Computed values

- Mg3ZnS2Se2 [P3m1]: PBEsol calculated energy gap 1.96 eV
- triclinic C₂₀H₁₄F₄O₄ [P1̄], at 2 GPa: DD-r²SCANH calculated energy gap 4.71 eV